Calculated properties

When ordered MgSnAs1.5P0.5 [#5] is calculated with r2SCAN and r2SCAN+rVV10, the largest Pockels coefficient is 4.03 pm/V, the largest n3r is 113 pm/V and the largest n3r over the permittivity along the field is 9.75 pm/V. We ran r2SCAN and r2SCAN+rVV10 on ordered SnSe0.25S0.75 [#6] and found that its largest Pockels coefficient is 3.48 pm/V, its largest n3r is 165 pm/V and its largest n3r over the permittivity along the field is 5.80 pm/V. We ran r2SCAN on HgGa4P4Se [#160] and found that its largest Pockels coefficient is 5.98 pm/V, its largest n3r is 181 pm/V and its largest n3r over the permittivity along the field is 12.5 pm/V. We ran r2SCAN on Ag5BiF8 [#119] and found that its largest Pockels coefficient is 0.56 pm/V, its largest n3r is 4.14 pm/V and its largest n3r over the permittivity along the field is 0.35 pm/V.